DFT results

Crystal & Symmetry & System & Functional & Remark & Result \\
\hline
MnNiRhTa & I-4m2 & - & PBEsol & - & B$_{0}$ 221 GPa \\
Ag$_{2}$GeMgSe$_{4}$ & Ama2 & - & r2SCAN+rVV10 & doubtful: it includes the strain energy of another functional's geometry & relative energy vs. I-4 ordering 11.60 meV/atom \\
Al$_{4}$LaOs & Pmma & -1.2% biaxial strain in the (010) plane & r2SCAN & - & mean density of states in a window of roughly ±0.4 eV centred on E$_{F}$ 0.382 states/eV per atom; mean biaxial stress (tension positive) -2.111 GPa \\
double perovskite La$_{2}$NiO$_{6}$Pt & - & spins alternating (001) planes & PBEsol & - & magnetization M 0.00 μB per atom \\